| formula | space group | method | remark | ΔH_mix relative to SrAuZn3 (I4mm) and SrAuSi3 (I4mm) [meV/atom] |
|---|---|---|---|---|
| monoclinic Sr2Au2Zn3Si3 | No. 5 | HSE06 | doubtful: the cell and its end members may not have kept one structure | 25.18 |